HSE06 predicts that TlCs2Cl5(100) surface (I4mm, No. 107) (d_slab = 7.7 Å) has a surface energy of 0.08 J/m2. r2SCAN gives Ag4Zr(001) surface (Immm, No. 71) (d_slab = 14.5 Å) a surface energy of 0.96 J/m2. PBEsol gives Ga2AuPt2(100) surface (P4/mbm, No. 127) (d_slab = 7.4 Å) a surface energy of 1.41 J/m2. MS-B86bl predicts that MnTa2(001) surface (I4/mmm, No. 139) (d_slab = 19.3 Å) (remark: doubtful: it includes the strain energy of another functional's geometry) has a surface energy of 3.20 J/m2. PBEsol predicts that In2Au5Sb2(10-11) surface (P-3m1, No. 164) (d_slab = 13.7 Å) has a surface energy of 0.43 J/m2. PET-OMat-S (machine-learned potential) gives the (101) surface of Fe4Rh5Cu (P4/mmm) (8.8 Å film) a surface energy of 2.24 J/m2. MACE-MPA-0 (machine-learned potential) predicts that TaSr2O4(100) surface (I4/mmm, No. 139) (d_slab = 8.0 Å) has a surface energy of 0.61 J/m2. MS-PBEl predicts that the (11-20) surface of NbIrCo (P63/mmc) (8.4 Å film) (remark: doubtful: it includes the strain energy of another functional's geometry) has a surface energy of 2.56 J/m2. PBEsol gives the (010) surface of Sr2MgSb2 (Cmc21) (8.8 Å film) a surface energy of 0.62 J/m2. r2SCAN gives the (010) surface of RuSb (Pnma) (7.6 Å film) a surface energy of 1.57 J/m2. rev-vdW-DF2 gives Sn2RhLa(001) surface (Cmcm, No. 63) (d_slab = 6.9 Å) (remark: doubtful: it includes the strain energy of another functional's geometry) a surface energy of 0.97 J/m2. PBEsol predicts that the (11-20) surface of BaSrSbI (R3m) (4.9 Å film) has a surface energy of 0.46 J/m2. HISS predicts that Ni3Sb(100) surface (I4/mmm, No. 139) (d_slab = 7.3 Å) (remark: doubtful: it includes the strain energy of another functional's geometry) has a surface energy of 1.93 J/m2. PBEsol predicts that Mo8WNb2(001) surface (C2/m, No. 12) (d_slab = 6.8 Å) has a surface energy of 3.44 J/m2. optB88-vdW predicts that the (110) surface of Y3PdZn2 (P4/mmm) (9.9 Å film) (remark: doubtful: it includes the strain energy of another functional's geometry) has a surface energy of 1.22 J/m2. PBEsol predicts that AlPdSrBa(11-20) surface (R3m, No. 160) (d_slab = 8.8 Å) has a surface energy of 0.61 J/m2.